UWB4 [Cmmm] by PBEsol => volume 10.2 Å³/atom
CdCu2SiSe4 [I-42m, No. 121] by WC => volume 22.0 Å³/atom
AgAuLa2Mg4 [Amm2, No. 38], +1.2% biaxial strain in the (010) plane by r2SCAN => volume 25.1 Å³/atom
TiNbWRu3 [P4mm] by PBEsol => volume 14.7 Å³/atom